{"compound": "monoclinic Co10Pd5Ni", "space_group": "Pm, monoclinic", "system": "-1% [001] uniaxial strain", "method": "GGA-PBEsol", "maximum first-shell Pd–neighbour separation r_max [Å]": 2.725, "avg. transverse strain εT [%]": 0.288}
{"compound": "Mg4S2SeTe", "space_group": "P3m1", "system": "-3% biaxial strain in the (0001) plane", "method": "GGA-PBE", "εzz (z normal to the (0001) plane) [%]": 2.266}